Computed values

Calculations on the O atom (of those within 4 Å) whose 1s level changes most at an O vacancy (charge +2) in amorphous multicomponent oxide with In, Ga and Zn cations in a mole ratio of 1:1:4 with r²SCAN with a full core hole (remark: such values missed their lab check; a learned potential made the glass; some sites include a lasting rearrangement of the glass) yield a scatter (1σ) of the shift of the centroid of the O K-edge absorption (over 24 sites) of 0.26 eV, a shift of the centroid of the O K-edge absorption (relative to the same atom without the defect, mean over the 4 sites where it's bonded to 1 Ga and 3 Zn) of -0.26 eV, a shift of the centroid of the O K-edge absorption (relative to the same atom without the defect, mean over the 5 sites where it's bonded to 1 In, 1 Ga and 1 Zn) of -0.01 eV and a shift of the centroid of the O K-edge absorption (relative to the same atom without the defect, mean over the 4 sites where it's bonded to 4 Zn) of -0.03 eV. With LAK with a full core hole on r²SCAN geometries, we obtain for the O atom (of those within 4 Å) whose 1s level changes most at an O vacancy (charge 0) in amorphous multicomponent oxide with In, Ga and Zn cations in a mole ratio of 2:1:3 (remark: such values missed their lab check; a learned potential made the glass; some sites may ionize in a larger cell; some sites include a lasting rearrangement of the glass) a scatter (1σ) of the shift of the centroid of the O K-edge absorption (over 27 sites) of 0.17 eV, a shift of the centroid of the O K-edge absorption (relative to the same atom without the defect, mean over the 3 sites where it's bonded to 2 In and 1 Ga) of -0.23 eV, a shift of the centroid of the O K-edge absorption (relative to the same atom without the defect, mean over the 4 sites where it's bonded to 2 In and 2 Zn) of 0.08 eV and a shift of the centroid of the O K-edge absorption (relative to the same atom without the defect, mean over the 5 sites where it's bonded to 1 In, 1 Ga and 2 Zn) of -0.16 eV.